{"compound": "Si30B8O72 model of borosilicate glass with four B for every 15 Si", "system": "reaction B-O + H2 → B-H + H-O of one molecule with one B-O bond, one B–O site (1.37 Å) chosen for a low transition state, B attacked and bonded to 3 O, O leaving and bonded to 1 B and 1 Si at 124° to the bond, measured in the product", "method": "r2SCAN+rVV10", "remark": "the glass is a bond-switching model", "distance between the attacked B and the leaving O [Å]": 2.40, "distance of the molecule's attacking hydrogen atom from the attacked boron atom [Å]": 1.19, "H···H distance (attacking atom of the molecule to transferred atom) [Å]": 2.54, "separation between the departing oxygen and the hydrogen being transferred [Å]": 0.97}